Crystal & Space group & Method & Result \\
\hline
Na2Mg2Fe2(SO4)3(SeO4)3 & R3, no. 146 & r2SCAN+U & O 2p electron count per atom (filled states) 5.0; oxygen 2p band centre (filled states only, valence band top at zero) -2.70 eV \\
Ca3Rh2Ge3O12 & Ia-3d & r2SCAN shifted to the HSE06 gap & RI (long-wavelength limit) 2.00; optical dielectric constant 4.02; real refractive index (589 nm) 2.06; Abbe number 25; photon energy hν at the 1 per micron onset of direct absorption 3.82 eV; calculated absorption threshold measured from the band-gap energy 0.13 eV \\